Calculated properties

formula, space group, case, theory, remark, result
Al3GaPd4La2, "P-4m2, #115", -1.2% axial strain in the [001] direction, PET-OMAD-S (machine-learned potential), -, elastic strain energy 0.038 meV/atom; longitudinal stress in uniaxial tension (+) or compression (−) 0.012 GPa
Na6Si2O7 (sodium pyrosilicate), "P2/c, #13", "(001) biaxial strain, ε = +1%", DFT (PBEsol), -, elastic strain energy 0.414 meV/atom; mean in-plane stress σ_∥ (positive = tensile) 0.540 GPa
TiS3 (titanium trisulfide), "P21/m, #11", sheared by +3% between the [010] and [001] axes, MACE-MPA-0+D3(BJ) (machine-learned potential), doubtful, elastic strain energy 1.266 meV/atom; shearing stress (τ) 0.795 GPa
LaAgW2O8, I-4, +1% uniaxial strain along [110], r2SCAN meta-GGA, -, elastic strain energy 0.304 meV/atom; longitudinal stress in uniaxial tension (+) or compression (−) 0.832 GPa